Formula & Space group & Method & Remark & Hole mass (harmonic mean over directions) [m_e] \\
\hline
Cs₃TeO₃F₃ & R3 & PBEsol & doubtful & 9.239 \\
In4P3Sb & I-42m & r²SCAN & - & 0.116 \\